NiCoB2 (space group C2/m) by r²SCAN -> mean nearest-neighbour (NN) distance of nickel for a coordination number of 7 2.132 Å